First-principles data

hexagonal CoTe$_2$Ti$_6$ (space group P$\bar{6}$2m, hexagonal) / r2SCAN meta-GGA / DOS at the Fermi level (SOC included): 0.77 per eV per atom
Mn2InO5 (space group Cmcm) / r2SCAN+U / free-carrier plasma frequency: 2.25 eV / square root of the mean-square Fermi velocity: 4.80 ×10⁵ m/s / ρλ: 46.7 ×10⁻¹⁶ Ω m² / plasma frequency along the direction where it is lowest: 0.20 eV / max. plasma freq.: 3.89 eV / ρ$_{0λ}$ along the best axis: 15.6 ×10⁻¹⁶ Ω m²
orthorhombic IrNi (space group Pmma, orthorhombic), Mössbauer hyperfine parameters of 193Ir / r2SCAN meta-GGA / Ir isomer shift relative to Ir metal: 0.54 mm/s
hexagonal BrRh$_2$Sr$_2$ (space group P6$_3$/mmc, hexagonal) / r2SCAN+rVV10 / enthalpy of formation: -0.93 eV per atom
tetragonal LaMgSr$_2$ (space group P4mm, tetragonal) / r2SCAN meta-GGA / intensity reflection coefficient at 450 nm: 54 % / intensity reflection coefficient at 550 nm: 61 % / intensity reflection coefficient at 633 nm: 61 % / intensity reflection coefficient at 650 nm: 62 %
CsBaVS4 (space group P21/m) / r2SCAN+rVV10 / number of electrons in occupied 5p states per Cs atom: 6.0 / barycentre of the filled part of the Cs 5p band referenced to the valence band edge E$_v$: -7.37 eV / number of electrons in occupied 5p states per Ba atom: 6.0 / barycentre of the filled part of the Ba 5p band referenced to the valence band edge E$_v$: -12.01 eV / number of electrons in occupied 3d states per V atom: 3.7 / barycentre of the filled part of the V 3d band referenced to the valence band edge E$_v$: -2.35 eV
monoclinic AgPd$_3$Sb (space group P2$_1$/m, monoclinic) / r2SCAN meta-GGA (remark: metallic, and in good metals electrons carry most of the heat) / Pugh's ratio B/G: 5.89 / compressional wave velocity: 3.88 km s⁻¹ / shear wave velocity: 1.44 km s⁻¹ / mean acoustic wave velocity: 1.64 km s⁻¹ / T$_D$: 191 K / lower limit of lattice thermal conductivity: 0.58 W/(m·K)
SrAu4Ge2 (space group C2/m) / r2SCAN meta-GGA / volume per atom: 21.5 Å^3/atom